When rhombohedral Ba<sub>2</sub>RbIO<sub>6</sub> (space group R-3) is calculated with HSE06, the calculated minimum vertical gap between the valence and conduction bands is 5.02 eV, the calculated band-gap energy (incl. SOC) is 4.66 eV and the calculated direct gap E<sub>g</sub>,dir with spin-orbit coupling included is 5.03 eV. We ran r2SCAN shifted to the HSE06 gap on monoclinic Na<sub>2</sub>Sb<sub>4</sub>O<sub>7</sub> (space group C2/c) and found that its long-wavelength refractive index is 1.94, its ε<sub>∞</sub> is 3.76, its optical constant n at 589 nm is 2.00, its birefringence Δn at long wavelengths is 0.093, its double refraction for 589 nm light is 0.104 and its Abbe number is 20. We ran r²SCAN on cubic PaPtK<sub>2</sub>O<sub>6</sub> (space group Fm-3m) and found that its highest pure quadrupole resonance frequency of oxygen is 1.90 MHz. When rhombohedral Cu<sub>2</sub>IrMg<sub>4</sub> (space group R-3m) is calculated with r²SCAN, the mean atomic volume is 16.8 Å³/atom.